Computed values

formula & case & theory & remark & result \\
\hline
a-InGaZnO₄ (6.9 OH/nm²) & surface Ga atom (bonded to 4 O, and to O of the adsorbate; 1.1 Å below the adsorbate-free surface's top heavy atom) beside the adsorbed product of the step O-WF5* + H2O → O-WF4(OH)* + HF (earlier: WF6 binds at O-H and loses F as HF), at a coverage of 0.86/nm² & r2SCAN ΔSCF on r2SCAN+rVV10 geometries & its lab check passed, but had no case like this; one small patch, and a learned potential made the glass; the surface is metastable, as it has a lower form; its calibration, in a metal, may not carry over; the product may have lower forms & Ga 2p3/2 core ionization energy (relative to the vacuum level of the surface with no adsorbate, calibrated using one experimental peak) 1122.34 eV \\
bare GaAs(110) & surface Ga atom (bonded to 3 As; 0.7 Å below the surface's top heavy atom; one of 6 alike) & r2SCAN ΔSCF on r2SCAN+rVV10 geometries & its calibration, in a metal, may not carry over & gallium 2p3/2 ionisation energy referred to the vacuum level and calibrated against one measured line 1122.11 eV \\
adsorbate-free β-Ga₂O₃(010) & surface Ga atom (bonded to 4 O; 0.4 Å below the surface's top heavy atom; one of 4 alike) & PBEsol ΔSCF on r2SCAN+rVV10 geometries & its lab check passed, but had no case like this; the surface is metastable, as it has a lower form; its calibration, in a metal, may not carry over & gallium 2p3/2 ionisation energy referred to the vacuum level and calibrated against one measured line 1123.13 eV \\
GaN(0001) with a 3:4 ratio of adsorbed F to top-layer Ga & surface Ga atom (bonded to 3 N and 2 F; 1.8 Å below the surface's top heavy atom; one of 3 alike) & PBEsol ΔSCF on r2SCAN+rVV10 geometries & its lab check passed, but had no case like this; the slab has an unscreened polarization field; its calibration, in a metal, may not carry over & gallium 2p3/2 ionisation energy referred to the vacuum level and calibrated against one measured line 1124.57 eV \\